{"compound": "AlIn3AsSb3", "space_group": "#160", "method": "DFT-r2SCAN", "elastic tensor component C33 [GPa]": 95.17, "elastic tensor component C44 [GPa]": 22.69, "VRH Poisson's ratio": 0.277, "empirically predicted hardness HV [GPa]": 3.930, "longitudinal wave speed cL in a polycrystal [km s⁻¹]": 3.995, "transverse elastic wave velocity in the polycrystal [km s⁻¹]": 2.219}
{"compound": "Cd3H4O5", "space_group": "#164", "method": "rev-vdW-DF2", "elastic tensor component C33 [GPa]": 67.48, "elastic tensor component C44 [GPa]": 10.86, "VRH Poisson's ratio": 0.336}
{"compound": "Sc2GaN3", "space_group": "#156", "system": "cell parameters taken from In2GaN3", "method": "DFT-r2SCAN", "elastic tensor component C33 [GPa]": 193.4, "elastic tensor component C44 [GPa]": 52.67, "VRH Poisson's ratio": 0.290, "longitudinal wave speed cL in a polycrystal [km s⁻¹]": 7.214, "transverse elastic wave velocity in the polycrystal [km s⁻¹]": 3.921, "Debye characteristic temperature from elastic data [K]": 538.1}
{"compound": "HfNbB4", "space_group": "#191", "method": "DFT-r2SCAN", "elastic tensor component C33 [GPa]": 466.7, "elastic tensor component C44 [GPa]": 255.2, "VRH Poisson's ratio": 0.167, "longitudinal wave speed cL in a polycrystal [km s⁻¹]": 8.041, "transverse elastic wave velocity in the polycrystal [km s⁻¹]": 5.083, "Debye characteristic temperature from elastic data [K]": 785.1}